Simulation summary

## YAl3N4 (Cm), interstitial F, an ordered alloy
r²SCAN results
remark: the spin is unsure; a lower state may be missing; the guest may have taken a host atom's site
unpaired electrons (charge +2): 1
unpaired electrons (charge +1): 0.0
local moment on the F atom (charge +2, in its PAW sphere): 0.00 μB

## 3C-SiC (#216), Mn incorporated on the Si sublattice (MnSi)
r²SCAN results
unpaired electrons (charge +1): 2
unpaired electrons (charge 0): 3
unpaired electrons (charge -1): 4
local moment on the Mn atom (charge +1, in its PAW sphere): 2.23 μB
local moment on the Mn atom (charge 0, in its PAW sphere): 2.88 μB
local moment on the Mn atom (charge -1, in its PAW sphere): 3.42 μB

## AlSb, W incorporated on the Al sublattice (WAl)
r2SCAN+rVV10 results
remark: the spin is unsure
unpaired electrons (charge +1): 2
unpaired electrons (charge 0): 3
local moment on the W atom (charge +1, in its PAW sphere): 1.76 μB
local moment on the W atom (charge 0, in its PAW sphere): 2.27 μB

## m-ZrO2, Mo at an interstitial site (Mo_i)
r²SCAN results
remark: the spin is unsure; a lower state may be missing
unpaired electrons (charge +6): 0.0
unpaired electrons (charge +5): 1
unpaired electrons (charge +3): 1
unpaired electrons (charge +1): 1
unpaired electrons (charge 0): 0.0
local moment on the Mo atom (charge +5, in its PAW sphere): 0.68 μB

## h-BN (P63/mmc), K on B's site
r2SCAN+rVV10 results
remark: the spin is unsure
unpaired electrons (charge 0): 2
unpaired electrons (charge -1): 1
unpaired electrons (charge -2): 0.0

## bixbyite Y2O3, W at an interstitial site (W_i)
r²SCAN results
remark: the spin is unsure; a lower state may be missing
unpaired electrons (charge 0): 0.0
local moment on the W atom (charge +5, in its PAW sphere): 0.71 μB
local moment on the W atom (charge +4, in its PAW sphere): 1.41 μB
local moment on the W atom (charge +3, in its PAW sphere): 2.20 μB
local moment on the W atom (charge +2, in its PAW sphere): 1.48 μB
local moment on the W atom (charge +1, in its PAW sphere): 0.70 μB

## GaAs, Fe at an interstitial site (Fe_i)
r²SCAN results
remark: a lower state may be missing
unpaired electrons (charge +2): 4
unpaired electrons (charge +1): 3
unpaired electrons (charge 0): 2
local moment on the Fe atom (charge +2, in its PAW sphere): 3.12 μB
local moment on the Fe atom (charge +1, in its PAW sphere): 2.78 μB
local moment on the Fe atom (charge 0, in its PAW sphere): 2.21 μB

## B4C (#8), H incorporated on the C sublattice (HC), Wyckoff 2a site, 4-fold coordinated by B, mean neighbour distance 1.56 Å
r²SCAN results
unpaired electrons (charge +1): 0.0
unpaired electrons (charge 0): 1
unpaired electrons (charge -1): 0.0
local moment on the H atom (charge 0, in its PAW sphere): 0.00 μB

## HfSiO4 (#141), Y incorporated on the Si sublattice (YSi)
r²SCAN results
unpaired electrons (charge +3): 0.0
unpaired electrons (charge +2): 1
unpaired electrons (charge +1): 0.0
unpaired electrons (charge 0): 1
unpaired electrons (charge -1): 0.0

## alpha-Si3N4, P at an interstitial site (P_i)
r²SCAN results
remark: the spin is unsure; a lower state may be missing
unpaired electrons (charge +3): 0.0
unpaired electrons (charge +2): 1
unpaired electrons (charge +1): 0.0
unpaired electrons (charge 0): 1
unpaired electrons (charge -1): 0.0
unpaired electrons (charge -3): 0.0

## ZrHfO4 (#4), H incorporated on the O sublattice (HO), ordered alloy, substitution at a 2a site surrounded by 2 zirconium, 1 hafnium and 1 oxygen atoms, on average 2.21 Å away
r²SCAN results
unpaired electrons (charge +1): 0.0
unpaired electrons (charge 0): 1
unpaired electrons (charge -1): 0.0
local moment on the H atom (charge 0, in its PAW sphere): 0.00 μB

## InSb, Fe at an interstitial site (Fe_i)
r2SCAN+rVV10 results
remark: a lower state may be missing
unpaired electrons (charge +2): 4
unpaired electrons (charge +1): 3
local moment on the Fe atom (charge +2, in its PAW sphere): 3.23 μB
local moment on the Fe atom (charge +1, in its PAW sphere): 2.85 μB

## zinc-blende InAs (F-43m), interstitial N
r2SCAN+rVV10 results
remark: the spin is unsure; a lower state may be missing
unpaired electrons (charge +1): 2
unpaired electrons (charge 0): 1
local moment on the N atom (charge +1, in its PAW sphere): 0.50 μB
local moment on the N atom (charge 0, in its PAW sphere): 0.11 μB

## alpha-As2Te3, Sn incorporated on the Te sublattice (SnTe), Wyckoff position 4i, 3-fold coordinated by As, average bond length 2.80 Å
r2SCAN+rVV10 results
unpaired electrons (charge 0): 0.0
unpaired electrons (charge -1): 1
unpaired electrons (charge -2): 0.0
local moment on the Sn atom (charge -1, in its PAW sphere): 0.10 μB

## cubic BAs (#216), Ti at an interstitial site (Ti_i)
r²SCAN results
remark: the spin is unsure; a lower state may be missing
unpaired electrons (charge +2): 2
unpaired electrons (charge -1): 1
local moment on the Ti atom (charge +2, in its PAW sphere): 0.99 μB
local moment on the Ti atom (charge -1, in its PAW sphere): 0.39 μB

## diamond cubic Si (Fd-3m), interstitial Ti
r²SCAN results
remark: the spin is unsure; a lower state may be missing
unpaired electrons (charge +2): 2
unpaired electrons (charge +1): 3
local moment on the Ti atom (charge +2, in its PAW sphere): 1.14 μB
local moment on the Ti atom (charge +1, in its PAW sphere): 1.43 μB